Relaxed structures from a DFT study of N on O's site near the interface of Al2O3 on Al0.25Ga0.75N(0001)

They can include metastable forms and reference structures, such as a clean host or a free molecule. Learned potentials proposed many of the starting structures, and made any amorphous part.

A periodic cell (Al71Ga56H4N76O78, charge +2, net moment 1 μB), relaxed in r2SCAN:
285
Lattice="11.4785 0 0 -0.4415 11.47 0 -0.3357 -0.4538 23.5157" pbc="T T T"
N 3.476 0.879 0.016
N 5.561 3.172 0.043
N 2.515 3.996 0.123
N 10.933 4.79 0.126
N 7.824 5.487 0.075
N 0.789 10.083 0.061
N 0.34 1.679 0.197
N 8.706 2.396 0.158
N 4.695 6.286 0.202
N 6.906 8.587 0.186
N 6.522 0.16 0.315
N 1.721 7.077 0.28
N 10.023 7.838 0.334
N 3.936 9.326 0.255
N 9.098 10.914 0.334
Al 5.158 1.449 0.726
Ga 2.167 2.172 0.719
Ga 7.331 3.714 0.691
Ga 10.46 3 0.752
Ga 4.305 4.466 0.765
Ga 1.206 5.254 0.807
Ga 9.553 6 0.815
Ga 6.52 6.764 0.78
Al 3.472 7.573 0.844
Ga 2.551 10.618 0.757
Ga 10.942 11.333 0.8
Al 8.268 0.714 0.88
Ga 0.339 8.348 0.85
Ga 8.649 9.088 0.902
Al 5.652 9.834 0.857
N 5.162 1.388 2.673
N 2.144 2.164 2.697
N 10.505 2.965 2.707
N 7.387 3.721 2.69
N 4.308 4.486 2.724
N 6.516 6.792 2.736
N 3.392 7.553 2.734
N 5.654 9.886 2.746
N 2.544 10.662 2.721
N 10.942 11.367 2.747
N 8.232 0.678 2.76
N 1.232 5.3 2.759
N 9.604 6.009 2.768
N 0.387 8.301 2.794
N 8.717 9.085 2.819
Al 6.495 0.177 3.338
Al 3.436 0.925 3.334
Ga 5.627 3.183 3.32
Ga 2.54 3.966 3.342
Ga 3.864 9.358 3.345
Ga 0.36 1.691 3.353
Ga 8.727 2.467 3.355
Ga 10.946 4.739 3.382
Ga 7.824 5.495 3.358
Ga 4.746 6.278 3.353
Al 1.678 7.04 3.377
Ga 10.066 7.804 3.383
Ga 6.945 8.575 3.404
Ga 0.803 10.11 3.394
Ga 9.159 10.888 3.388
N 6.521 0.175 5.238
N 3.406 0.895 5.252
N 0.316 1.72 5.311
N 8.784 2.473 5.311
N 5.646 3.212 5.277
N 2.546 3.974 5.294
N 10.931 4.702 5.34
N 7.814 5.54 5.31
N 4.796 6.31 5.31
N 1.667 7.031 5.276
N 10.039 7.835 5.334
N 3.841 9.381 5.296
N 0.827 10.122 5.341
N 9.175 10.837 5.34
N 6.991 8.558 5.354
Ga 8.285 0.677 5.918
Ga 5.177 1.427 5.897
Ga 2.102 2.19 5.945
Al 10.506 2.955 5.947
Ga 7.416 3.732 5.915
Ga 4.32 4.506 5.892
Ga 9.608 6.025 5.917
Al 6.532 6.805 5.908
Ga 3.429 7.579 5.917
Ga 0.35 8.325 5.94
Al 8.736 9.086 5.925
Ga 5.633 9.865 5.909
Al 2.554 10.63 5.92
Ga 11.39 -0.083 5.954
Ga 1.224 5.254 5.952
N 5.177 1.444 7.846
N 4.28 4.493 7.835
N 6.547 6.804 7.795
N 8.768 9.097 7.822
N 2.583 10.605 7.818
N -0.044 -0.049 7.912
N 8.298 0.701 7.874
N 2.075 2.23 7.926
N 10.508 2.902 7.857
N 7.453 3.699 7.867
N 1.261 5.221 7.928
N 9.629 6.01 7.858
N 3.442 7.617 7.871
N 0.364 8.313 7.891
N 5.597 9.869 7.857
Ga 5.645 3.234 8.435
Ga 4.774 6.295 8.412
Ga 6.978 8.616 8.434
Ga 6.518 0.186 8.489
Ga 3.417 0.918 8.498
Al 0.346 1.692 8.531
Al 8.758 2.442 8.456
Al 2.584 3.973 8.486
Ga 10.916 4.717 8.5
Ga 7.855 5.521 8.466
Ga 1.692 7.042 8.512
Ga 10.07 7.789 8.499
Al 3.869 9.375 8.468
Ga 0.826 10.1 8.524
Ga 9.209 10.886 8.49
N 8.783 2.454 10.341
N 4.792 6.279 10.331
N 6.483 0.197 10.448
N 5.631 3.273 10.371
N 2.664 3.993 10.413
N 7.835 5.538 10.418
N 10.08 7.757 10.447
N 6.965 8.7 10.368
N 3.873 9.413 10.365
N 9.241 10.89 10.438
N 3.403 0.89 10.47
N 0.329 1.696 10.485
N 10.878 4.692 10.471
N 1.708 7.014 10.499
N 0.875 10.065 10.487
Ga 7.431 3.718 10.917
Ga 1.223 5.188 10.915
Ga 5.162 1.512 11.011
Ga 2.122 2.22 11.024
Al 10.459 2.924 11.025
Al 4.413 4.563 10.984
Ga 6.527 6.869 10.95
Ga 3.517 7.597 10.964
Ga 8.775 9.116 10.984
Al 5.617 9.905 10.982
Ga 8.292 0.676 11.062
Ga 0.361 8.283 11.101
Al 2.579 10.605 11.11
Ga -0.035 -0.16 11.161
Ga 9.558 6.01 11.175
H 8.301 0.643 12.598
O 4.79 4.759 12.745
O 6.642 7.355 12.715
O 5.372 9.902 12.725
O 4.824 2.029 12.833
O 7.405 3.416 12.763
O 1.014 4.972 12.776
O 3.905 7.476 12.766
O 9.136 8.986 12.812
O 10.424 2.941 12.854
O 2.629 10.81 12.906
O 1.958 2.389 12.978
O 9.037 6.121 13.032
O 0.317 7.993 12.999
O -0.208 10.818 12.98
Al 8.192 7.698 13.537
Al 0.57 3.393 13.581
Al 5.761 3.402 13.625
Al 0.975 6.5 13.699
Al 5.357 8.297 13.692
Al 8.798 2.885 13.795
Al 4.067 6.034 13.786
Al 4.205 10.72 13.825
Al 10.647 9.301 13.896
Al 3.427 2.139 13.962
Al 1.625 -0.249 14.19
O 8.719 1.29 14.608
O 2.481 6.152 14.611
O 6.994 8.573 14.747
O 5.555 0.412 14.808
O 4.217 3.512 14.845
Al 9.216 5.746 14.841
N -0.336 5.888 14.808
O 5.153 6.786 14.898
O 4.256 9.295 14.862
O 3.109 0.711 15
O 0.455 0.878 15.044
O 9.512 7.598 15.047
O 6.792 2.925 15.078
O 9.179 3.984 15.109
O 0.747 9.713 15.116
O 9.507 10.204 15.102
Al 10.185 0.461 15.248
O 0.635 3.45 15.331
Al 7.07 1.076 15.431
O 7.491 5.807 15.565
Al 8.031 9.553 15.84
Al 6.514 7.25 16.02
Al 7.48 4.119 16.262
Al 4.516 0.75 16.36
Al -0.327 4.683 16.362
Al 2.332 6.314 16.378
O 7.288 11.022 16.4
Al 3.996 9.01 16.549
Al 0.517 1.951 16.568
Al 4.343 3.853 16.596
O 2.458 8.073 16.69
O 10.297 1.267 16.788
O 0.695 6.038 16.827
Al 0.967 9.144 16.766
O 9.661 5.705 16.94
O 6.155 1.343 17.026
Al 9.597 7.483 16.989
O 7.949 8.191 17.004
O 3.801 2.261 17.133
O 5.279 7.926 17.212
O 5.915 4.395 17.26
O 3.24 5.102 17.271
O 10.799 8.761 17.311
O 3.935 10.651 17.283
O -0.23 3.387 17.581
O 8.479 3.67 17.706
Al 7.15 0.279 17.93
O 1.493 1.325 17.983
Al 9.589 2.343 17.986
O 1.558 9.808 18.351
Al 9.034 5.226 18.63
O 8.468 1.084 18.674
Al 3.239 2.226 18.81
O 9.701 7.168 18.931
Al 5.046 7.572 18.938
Al 10.26 9.195 19.006
Al 1.503 -0.086 19.098
Al 5.85 4.537 19.086
O 5.88 10.692 19.075
O 2.076 3.586 19.214
Al 2.889 5.217 19.239
O 3.719 8.721 19.24
O 8.664 10.015 19.221
Al 4.064 10.562 19.207
O -0.647 10.912 19.183
O 4.61 5.91 19.3
O 1.638 6.557 19.298
Al 0.251 3.354 19.366
O 3.376 0.521 19.466
O 10.539 2.043 19.509
O 4.757 3.174 19.537
O 10.617 4.847 19.518
Al 1.929 8.365 19.518
Al 9.828 0.365 19.587
O 7.489 5.115 19.598
Al -0.209 6.585 19.731
Al 7.085 9.591 19.72
O 6.477 7.994 19.798
O 0.12 8.436 19.973
O 1.568 -0.357 21.019
O 6.685 1.986 21.234
O 0.518 3.52 21.234
O 2.998 5.049 21.17
O 3.966 10.521 21.183
O 9.267 0.515 21.308
O 2.042 8.564 21.344
O 3.376 2.198 21.435
Al 5.19 2.839 21.414
O 5.755 4.667 21.419
Al 3.163 0.367 21.545
O 8.907 3.762 21.479
Al 7.556 5.035 21.535
O 10.804 6.286 21.484
O 7.203 9.665 21.494
O 7.994 6.828 21.613
O 4.802 7.55 21.593
O 9.995 9.187 21.62
Al 0.463 9.505 21.626
Al 10.566 4.462 21.727
Al 8.311 2.028 21.772
Al 2.214 3.553 21.753
Al 4.433 5.81 21.846
Al 6.601 7.981 21.75
Al 3.656 8.916 21.905
Al 9.601 7.455 22.021
Al 8.717 10.379 22.03
H -0.004 1.205 22.69
H 6.215 -0.312 22.804
H 1.352 6.646 22.775

A periodic cell (Al71Ga56H4N76O78, charge +3), relaxed in r2SCAN:
285
Lattice="11.4785 0 0 -0.4415 11.47 0 -0.3357 -0.4538 23.5157" pbc="T T T"
N 3.5 0.849 0.02
N 5.563 3.15 0.018
N 2.515 3.97 0.121
N 7.822 5.446 0.086
N 0.799 10.035 0.063
N 0.353 1.645 0.201
N 8.719 2.363 0.16
N 10.941 4.742 0.22
N 4.697 6.257 0.192
N 6.913 8.557 0.173
N 6.536 0.134 0.31
N 1.728 7.041 0.294
N 10.025 7.801 0.284
N 3.952 9.291 0.273
N 9.111 10.875 0.321
Al 5.175 1.425 0.738
Ga 2.178 2.143 0.73
Ga 7.34 3.671 0.716
Ga 10.467 2.943 0.803
Ga 4.308 4.435 0.776
Ga 9.554 5.98 0.845
Ga 6.52 6.739 0.791
Ga 2.566 10.588 0.773
Ga 10.954 11.299 0.803
Al 8.283 0.679 0.883
Ga 1.229 5.225 0.855
Al 3.477 7.543 0.863
Ga 0.335 8.304 0.856
Ga 8.664 9.049 0.896
Al 5.67 9.809 0.87
N 5.173 1.383 2.669
N 2.153 2.156 2.699
N 10.511 2.946 2.734
N 7.391 3.709 2.693
N 4.313 4.477 2.724
N 6.514 6.786 2.735
N 3.395 7.545 2.742
N 5.662 9.881 2.749
N 2.551 10.656 2.722
N 10.949 11.355 2.741
N 8.24 0.667 2.756
N 1.241 5.29 2.787
N 9.602 6.004 2.78
N 0.386 8.289 2.791
N 8.723 9.074 2.808
Al 6.503 0.174 3.34
Al 3.445 0.922 3.336
Ga 5.632 3.181 3.329
Ga 3.871 9.354 3.349
Ga 0.37 1.679 3.36
Ga 8.727 2.456 3.363
Ga 2.55 3.96 3.355
Ga 10.945 4.733 3.387
Ga 7.821 5.491 3.363
Ga 4.747 6.272 3.36
Al 1.68 7.038 3.385
Ga 10.065 7.801 3.391
Ga 6.951 8.57 3.405
Ga 0.807 10.102 3.391
Ga 9.164 10.878 3.384
N 6.524 0.19 5.238
N 3.414 0.908 5.253
N 0.324 1.731 5.315
N 8.784 2.485 5.314
N 5.647 3.224 5.282
N 2.552 3.986 5.305
N 10.931 4.716 5.345
N 7.81 5.554 5.311
N 4.797 6.323 5.315
N 1.669 7.05 5.281
N 10.04 7.854 5.337
N 3.843 9.398 5.299
N 0.832 10.138 5.337
N 9.178 10.852 5.336
N 6.993 8.574 5.354
Ga -0.083 -0.071 5.944
Ga 8.288 0.691 5.912
Ga 5.184 1.441 5.899
Ga 2.11 2.202 5.94
Al 10.508 2.966 5.932
Ga 7.419 3.743 5.908
Ga 4.327 4.517 5.891
Ga 1.23 5.268 5.937
Ga 9.607 6.04 5.9
Al 6.534 6.821 5.9
Ga 3.435 7.596 5.91
Ga 0.355 8.346 5.927
Al 8.738 9.106 5.918
Ga 5.636 9.883 5.903
Al 2.557 10.647 5.915
N 10.506 2.93 7.847
N 4.286 4.524 7.84
N 9.626 6.051 7.845
N 6.543 6.843 7.79
N 8.762 9.144 7.819
N 2.579 10.645 7.822
N -0.045 -0.012 7.908
N 8.294 0.739 7.873
N 5.179 1.478 7.856
N 2.08 2.265 7.929
N 7.452 3.732 7.864
N 1.265 5.262 7.924
N 3.445 7.659 7.872
N 0.364 8.362 7.884
N 5.593 9.911 7.856
Al 8.754 2.479 8.441
Ga 5.65 3.268 8.43
Ga 10.915 4.751 8.446
Ga 7.849 5.556 8.431
Ga 4.771 6.332 8.392
Ga 6.97 8.658 8.409
Ga 6.521 0.222 8.488
Ga 3.42 0.956 8.494
Al 0.35 1.729 8.506
Al 2.587 4.012 8.465
Ga 1.69 7.093 8.477
Ga 10.068 7.837 8.455
Al 3.867 9.42 8.458
Ga 0.822 10.149 8.515
Ga 9.207 10.937 8.472
N 8.781 2.509 10.337
N 4.786 6.326 10.321
N 5.64 3.321 10.382
N 2.658 4.055 10.406
N 10.877 4.742 10.418
N 7.831 5.591 10.39
N 10.078 7.831 10.413
N 6.956 8.755 10.353
N 3.866 9.474 10.367
N 9.237 10.969 10.433
N 6.489 0.247 10.463
N 3.406 0.946 10.485
N 0.337 1.755 10.471
N 1.698 7.094 10.483
N 0.863 10.139 10.505
Ga 1.213 5.269 10.832
Ga 7.442 3.776 10.904
Ga 6.526 6.921 10.902
Ga 3.515 7.652 10.921
Ga 8.768 9.187 10.914
Ga 5.17 1.559 11.008
Ga 2.125 2.282 10.998
Al 10.465 2.981 10.971
Al 4.411 4.609 10.957
Al 5.611 9.958 10.973
Ga -0.041 -0.077 11.146
Ga 8.293 0.738 11.07
Ga 9.57 6.072 11.057
Ga 0.348 8.356 11.058
Al 2.574 10.665 11.119
H 8.308 0.777 12.62
O 4.772 4.78 12.736
O 0.913 5.16 12.695
O 6.624 7.399 12.681
O 3.894 7.525 12.735
O 5.354 9.946 12.729
O 10.468 3.008 12.812
O 7.46 3.536 12.79
O 9.104 9.122 12.764
O 4.855 2.079 12.852
O 9.09 6.265 12.928
O 2.608 10.879 12.934
O 1.964 2.519 12.992
O 0.273 8.125 13.015
O -0.234 10.977 13.035
Al 8.156 7.826 13.447
Al 0.59 3.581 13.478
Al 5.783 3.47 13.608
Al 0.993 6.644 13.633
Al 4.072 6.078 13.732
Al 5.326 8.332 13.652
Al 8.878 2.991 13.776
Al 10.595 9.432 13.832
Al 4.191 10.742 13.833
Al 3.441 2.206 13.957
Al 1.612 -0.136 14.222
O 2.487 6.227 14.532
Al 9.357 5.916 14.624
O 8.771 1.47 14.724
O 6.942 8.642 14.706
O 5.527 0.453 14.829
O 5.19 6.78 14.838
O 4.255 3.526 14.891
O 9.436 7.705 14.941
O 4.189 9.29 14.856
O 3.063 0.798 15.019
O 9.566 4.191 14.961
O -0.143 6.139 14.957
O 0.422 1.089 15.125
O 6.849 3.039 15.082
O 9.452 10.268 15.086
O 0.926 3.992 15.178
O 0.691 9.874 15.213
Al 10.166 0.513 15.284
Al 7.035 1.181 15.447
O 7.588 5.832 15.582
Al 7.925 9.67 15.784
N 0.485 5.182 15.879
Al 6.503 7.283 15.958
Al 7.309 4.215 16.334
Al 2.193 6.163 16.271
Al 4.458 0.751 16.376
O 7.244 11.133 16.38
Al 3.889 8.942 16.535
Al 4.269 3.812 16.648
Al 10.34 4.389 16.612
Al 9.509 7.666 16.742
O 2.267 7.936 16.654
Al 0.488 1.634 16.843
Al 0.902 9.168 16.811
O 10.284 0.964 16.983
O 6.098 1.409 17.039
O 7.893 8.304 16.962
O 9.657 5.962 17.141
O 3.719 2.231 17.199
O 3.12 5.063 17.247
O 5.226 7.88 17.153
O 8.724 3.63 17.321
O 5.848 4.384 17.334
O 3.884 10.613 17.255
O 10.78 8.657 17.413
O -0.184 3.185 17.467
Al 7.074 0.308 17.939
Al 9.522 2.212 18.015
O 1.498 1.195 18.172
O 1.558 9.757 18.377
O 8.366 1.101 18.748
Al 3.26 2.177 18.926
Al 9.062 5.621 18.863
Al 5.046 7.527 18.89
O 5.857 10.65 19.038
Al 1.51 -0.207 19.245
O 2.047 3.546 19.207
Al 5.824 4.522 19.205
Al 2.867 5.172 19.237
O 1.613 6.508 19.194
O 3.716 8.67 19.163
Al 10.206 9.098 19.194
O 8.631 10.021 19.167
Al 4.06 10.504 19.207
O 10.693 4.894 19.307
O 4.574 5.879 19.261
O -0.651 10.823 19.322
Al 0.225 3.335 19.37
O 9.644 7.25 19.364
O 3.424 0.454 19.517
O 10.498 2.023 19.503
O 7.535 5.032 19.518
Al 1.962 8.308 19.522
Al 9.795 0.296 19.592
O 4.745 3.138 19.569
O 6.492 7.94 19.729
Al 7.069 9.553 19.689
Al -0.138 6.553 19.836
O 0.198 8.38 20.03
O 1.187 11.025 21.08
O 6.717 2.015 21.212
O 0.493 3.509 21.22
O 2.986 5.025 21.151
O 4.003 10.445 21.186
O 9.255 0.469 21.305
O 5.768 4.665 21.341
O 2.106 8.469 21.347
O 3.35 2.162 21.408
Al 5.199 2.795 21.475
O 8.948 3.742 21.486
O 10.827 6.157 21.524
O 9.982 9.133 21.544
O 7.212 9.606 21.457
Al 3.214 0.312 21.582
Al 7.566 4.968 21.632
O 7.972 6.749 21.596
O 4.825 7.51 21.56
Al 0.517 9.425 21.669
Al 8.328 1.99 21.789
Al 2.2 3.526 21.768
Al 6.609 7.933 21.753
Al 10.585 4.381 21.897
Al 4.423 5.786 21.853
Al 3.694 8.865 21.943
Al 9.595 7.384 21.96
Al 8.716 10.33 22.029
H -0.002 1.175 22.695
H 6.226 -0.345 22.8
H 1.37 6.594 22.79

A periodic cell (Al71Ga56H4N76O78, charge +2, net moment 1 μB), relaxed in r2SCAN:
285
Lattice="11.4785 0 0 -0.4415 11.47 0 -0.3357 -0.4538 23.5157" pbc="T T T"
N 3.481 0.867 0.02
N 5.56 3.168 0.025
N 2.512 3.989 0.129
N 7.818 5.482 0.06
N 0.792 10.069 0.061
N 0.343 1.671 0.201
N 8.707 2.389 0.155
N 10.929 4.784 0.161
N 4.695 6.277 0.197
N 6.903 8.584 0.182
N 6.523 0.153 0.317
N 1.718 7.065 0.288
N 10.018 7.833 0.337
N 3.932 9.311 0.26
N 9.101 10.909 0.333
Al 5.162 1.445 0.736
Ga 2.168 2.165 0.733
Ga 7.333 3.706 0.701
Ga 10.459 2.985 0.773
Ga 4.305 4.453 0.776
Ga 1.21 5.243 0.833
Ga 9.543 5.993 0.834
Ga 6.519 6.757 0.788
Ga 2.553 10.608 0.774
Ga 10.946 11.327 0.81
Al 8.269 0.708 0.888
Al 3.469 7.558 0.858
Ga 0.338 8.336 0.865
Ga 8.646 9.084 0.913
Al 5.65 9.827 0.868
N 5.161 1.389 2.675
N 2.143 2.161 2.704
N 10.501 2.958 2.717
N 7.382 3.721 2.69
N 4.306 4.483 2.728
N 6.507 6.792 2.738
N 3.385 7.548 2.74
N 2.541 10.661 2.727
N 10.938 11.364 2.75
N 8.227 0.677 2.763
N 1.228 5.294 2.775
N 9.591 6.006 2.776
N 0.379 8.297 2.8
N 8.707 9.085 2.823
N 5.647 9.885 2.751
Al 6.49 0.177 3.345
Al 3.434 0.925 3.342
Ga 5.626 3.188 3.332
Ga 0.357 1.691 3.359
Ga 8.72 2.468 3.361
Ga 2.541 3.966 3.352
Ga 10.934 4.738 3.386
Ga 7.812 5.496 3.37
Ga 4.74 6.275 3.363
Al 1.671 7.037 3.385
Ga 10.052 7.801 3.387
Ga 6.936 8.572 3.415
Ga 3.858 9.354 3.354
Ga 0.797 10.109 3.398
Ga 9.152 10.887 3.393
N 6.513 0.174 5.245
N 3.403 0.894 5.26
N 0.312 1.724 5.318
N 8.775 2.475 5.319
N 5.64 3.216 5.291
N 2.546 3.973 5.304
N 10.917 4.702 5.344
N 7.8 5.543 5.323
N 4.789 6.31 5.322
N 1.657 7.031 5.282
N 10.023 7.836 5.335
N 3.832 9.38 5.304
N 0.822 10.127 5.342
N 9.166 10.838 5.344
N 6.979 8.557 5.367
Ga 11.384 -0.081 5.949
Ga 8.278 0.678 5.919
Ga 5.175 1.43 5.903
Ga 2.1 2.192 5.946
Al 10.498 2.956 5.947
Ga 7.412 3.733 5.925
Ga 4.317 4.507 5.907
Ga 1.215 5.244 5.94
Ga 9.598 6.023 5.918
Al 6.521 6.804 5.923
Ga 3.423 7.575 5.919
Ga 0.336 8.328 5.923
Al 8.727 9.087 5.926
Ga 5.622 9.864 5.915
Al 2.549 10.629 5.922
N 6.529 6.81 7.821
N 8.751 9.108 7.826
N 2.575 10.608 7.827
N -0.055 -0.04 7.909
N 8.284 0.708 7.879
N 5.173 1.455 7.858
N 2.076 2.238 7.936
N 10.498 2.905 7.864
N 7.448 3.708 7.886
N 4.277 4.506 7.862
N 1.247 5.211 7.915
N 9.617 6.014 7.866
N 3.424 7.616 7.879
N 0.336 8.327 7.87
N 5.575 9.872 7.869
Ga 5.643 3.244 8.445
Ga 4.755 6.31 8.439
Ga 6.964 8.629 8.43
Ga 6.508 0.188 8.488
Ga 3.413 0.923 8.494
Al 0.344 1.697 8.519
Al 8.75 2.444 8.461
Al 2.577 3.986 8.491
Ga 10.908 4.721 8.494
Ga 7.846 5.531 8.476
Ga 1.65 7.041 8.459
Ga 10.052 7.799 8.485
Al 3.85 9.368 8.472
Ga 0.808 10.106 8.507
Ga 9.198 10.899 8.482
N 8.784 2.453 10.354
N 5.641 3.287 10.394
N 2.664 4.015 10.433
N 7.825 5.56 10.446
N 4.766 6.311 10.392
N 1.62 7.012 10.408
N 10.051 7.772 10.442
N 6.952 8.722 10.373
N 3.844 9.381 10.39
N 9.233 10.913 10.437
N 6.469 0.189 10.452
N 3.41 0.893 10.477
N 0.342 1.702 10.475
N 10.867 4.695 10.478
N 0.856 10.074 10.475
Ga 7.449 3.728 10.927
Ga 1.203 5.207 10.925
Ga 6.521 6.903 10.946
Ga 3.393 7.564 10.938
Ga 5.173 1.515 10.999
Ga 2.133 2.229 11.006
Al 10.472 2.922 11.008
Al 4.42 4.572 11.008
Ga 8.768 9.139 10.962
Al 5.588 9.902 10.978
Ga -0.038 -0.145 11.143
Ga 8.279 0.676 11.076
Ga 0.332 8.29 11.076
Al 2.56 10.603 11.091
Ga 9.564 6.024 11.169
H 8.236 0.629 12.613
O 6.62 7.447 12.722
O 5.306 9.907 12.736
O 4.906 2.022 12.848
O 10.511 2.935 12.829
O 7.502 3.457 12.793
O 4.885 4.758 12.775
O 1.026 5.065 12.815
O 3.159 7.143 12.761
O 9.153 9.026 12.802
O 2.609 10.794 12.886
O 2.03 2.43 12.98
O 0.349 8.019 12.979
O -0.207 10.857 12.985
O 9.071 6.168 13.068
Al 8.224 7.74 13.517
Al 5.858 3.395 13.636
Al 0.646 3.455 13.55
Al 1.424 6.665 13.583
Al 8.923 2.951 13.808
Al 4.123 6.019 13.777
Al 5.521 8.471 13.814
Al 3.497 2.149 13.947
Al 10.689 9.302 13.855
Al 4.16 10.805 13.862
Al 1.661 -0.272 14.15
O 8.831 1.352 14.615
O 5.677 0.407 14.815
O 2.672 5.909 14.759
O 5.214 6.91 14.789
O 7.056 8.645 14.778
O 3.257 0.647 14.929
O 4.332 3.448 14.893
Al 9.299 5.855 14.858
O 4.253 9.332 14.878
O 9.561 4.099 15.019
N 0.099 6.158 15.029
O 0.573 0.84 15.092
O 6.954 2.983 15.101
O 9.476 7.654 15.064
O 0.8 9.697 15.094
O 9.581 10.225 15.105
Al 10.285 0.476 15.222
O 0.702 3.403 15.305
Al 7.18 1.097 15.432
O 7.515 5.783 15.623
Al 8.123 9.584 15.866
Al 6.555 7.276 16.031
Al 10.999 4.486 16.194
O 0.63 5.996 16.336
Al 4.605 0.751 16.359
Al 7.338 4.15 16.388
Al 2.398 6.28 16.413
O 7.366 11.051 16.413
Al 0.591 1.933 16.583
Al 4.293 3.813 16.641
Al 3.987 9.008 16.571
O 2.436 8.039 16.677
O 10.357 1.273 16.775
Al 0.967 9.169 16.75
O 9.743 5.747 16.891
O 6.221 1.381 17.019
Al 9.578 7.509 17.009
O 7.936 8.215 17.031
O 3.804 2.209 17.153
O 5.259 7.874 17.189
O 5.838 4.399 17.331
O 3.164 5.034 17.348
O 10.816 8.746 17.317
O 3.977 10.655 17.285
O -0.191 3.393 17.554
O 8.538 3.698 17.628
Al 7.186 0.291 17.936
O 1.522 1.315 18.013
Al 9.626 2.342 17.968
O 1.562 9.803 18.332
Al 9.06 5.251 18.61
O 8.498 1.112 18.666
Al 3.236 2.199 18.844
O 9.681 7.16 18.917
Al 5.046 7.562 18.941
Al 10.273 9.211 19.022
Al 1.527 -0.1 19.118
O 5.907 10.7 19.07
O 2.068 3.561 19.247
Al 5.821 4.54 19.2
O 1.599 6.54 19.181
O 3.717 8.718 19.187
O 8.674 10.026 19.188
Al 4.091 10.558 19.227
O -0.631 10.918 19.187
Al 2.873 5.192 19.278
O 4.58 5.916 19.309
Al 0.251 3.375 19.375
O 3.391 0.493 19.478
O 10.562 2.053 19.493
O 10.637 4.866 19.452
Al 1.928 8.354 19.496
Al 9.846 0.379 19.591
O 4.728 3.159 19.557
O 7.51 5.098 19.567
Al -0.231 6.58 19.742
Al 7.106 9.584 19.712
O 6.482 7.994 19.777
O 0.124 8.416 19.961
O 1.583 -0.389 21.021
O 6.701 2.001 21.204
O 0.505 3.544 21.239
O 2.979 5.058 21.175
O 3.974 10.493 21.182
O 9.276 0.513 21.299
O 2.054 8.528 21.317
O 3.359 2.18 21.437
O 5.758 4.673 21.356
Al 5.192 2.808 21.461
O 8.924 3.762 21.474
Al 7.572 5.031 21.549
O 10.784 6.268 21.477
O 7.224 9.656 21.479
Al 3.168 0.347 21.572
O 7.992 6.826 21.596
O 4.806 7.546 21.573
O 10 9.178 21.597
Al 0.475 9.484 21.645
Al 8.314 2.026 21.782
Al 2.203 3.544 21.77
Al 10.566 4.451 21.8
Al 6.604 7.981 21.76
Al 4.429 5.809 21.855
Al 3.655 8.898 21.923
Al 9.593 7.45 22.035
Al 8.728 10.378 22.037
H -0.003 1.198 22.695
H 6.216 -0.322 22.807
H 1.352 6.627 22.783
